monoclinic barium bismuth oxide (C2/m, no. 12), +2% biaxial strain parallel to (001) by HSE12s → calculated minimum direct energy gap 2.283 eV, strain-induced change in total energy 7.757 meV/atom, average in-plane stress (σ_xx + σ_yy)/2 (tensile > 0) 3.773 GPa
Sc4HfTiIr6 (C2/m), +0.5% biaxial strain in the (100) plane by HSE06 → density of states N(E) averaged over approximately E_F ± 0.4 eV 0.258 states/eV per atom, strain-induced change in total energy 0.895 meV/atom, average in-plane stress (σ_xx + σ_yy)/2 (tensile > 0) 1.801 GPa
CsRbNa2Ti2O6 (Amm2, no. 38), [100] axis strained uniaxially by +2.4% by HSE06 → calculated minimum direct energy gap 5.334 eV
MgZn3S3Te (Amm2, no. 38) by r2SCAN → CBM effective mass 0.21 m_e
CsBeBrCl2 (Cc, no. 9), [100] axis strained uniaxially by -2.4% by r2SCAN → lattice parameter along the a axis 7.246 angstrom, b lattice parameter 14.12 angstrom, c 6.037 angstrom, calculated density 3.148 g/cm³, ⟨d_NN⟩ 2.341 angstrom, shortest Cs–neighbor distance in the first coordination shell 3.542 angstrom
PbSn3Te2Se2 (Cmmm, no. 65) by SG4 → E_form -0.36 eV atom⁻¹
MgSc2CAs (P4/mmm) by r2SCAN → E_form -0.79 eV atom⁻¹
CoNi2IrAl4 (Pmmm, no. 47) by optB88-vdW → density of states N(E) averaged over approximately E_F ± 0.2 eV 0.454 states/eV per atom
In5Sb3Se3 (Pmm2, no. 25) by r2SCAN+SOC (remark: doubtful: the gap is so narrow that the bands may be inverted) → directionally averaged hole effective mass (harmonic mean) 0.095 m_e
Ta2TiSiC4 (P3m1, no. 156) by PBEsol → density of states N(E) averaged over approximately E_F ± 0.2 eV 0.444 states/eV per atom, G_H 75.36 GPa, modulus of elasticity (Hill average) 201.0 GPa, c11 321.3 GPa, c12 128.3 GPa, c13 142.3 GPa
ordered AlP0.8As0.2 (I-4m2, no. 119) by GFN1-xTB (tight binding) → B_0 69 GPa
Be3ZnSe4 (Amm2, no. 38) by r2SCAN → atomic volume 18.6 Å³/atom